formula	system	functional	remark	quadrupole coupling C_Q of ¹⁷O [MHz]	field-gradient asymmetry η
low-density amorphous structure of InGaZnO₄ at 4.75 grams per cubic centimetre	O atom (bonded to 2 In, 1 Ga and 1 Zn; 3.78 Å from the defect) at interstitial H (charge -1; as a hydroxyl; nearest metals Zn at 2.4 Å, Zn at 2.4 Å, Zn at 2.5 Å, Zn at 2.5 Å and Ga at 2.6 Å)	r²SCAN	such values missed their lab check; a learned potential made the glass; it may ionize in a larger cell; metals trap two of the electrons, and in HSE06 such forms are almost never as stable as charge +1; the sign means little, as η is near 1	3.89	0.94